Computed values

Calculations on a surface W atom (bonded to 10 W, and to O and N of the adsorbate; 0.1 Å above the adsorbate-free surface's top heavy atom) beside reacted N2O (split into N2 (on W) and O (on W)) on uncovered (110) face of tungsten (coverage 0.88 × 10¹⁴ cm⁻²) with r2SCAN on r2SCAN+rVV10 geometries (remark: other products may be lower) yield a Bader charge of W (ground state) of 0.66 e and a Bader charge of W (with the core hole, counting its charge) of 0.12 e.